HSE06 hybrid DFT gives NiAs-type MgSe [P63/mmc] a calculated band gap of 3.35 eV. Experimentally, MgSe (zinc blende, F-43m) has a band gap of 4.05 eV (300 K).

HSE06 hybrid DFT predicts that Al₈ZrC₇ [R3̄m] has a calculated band gap of 0.30 eV.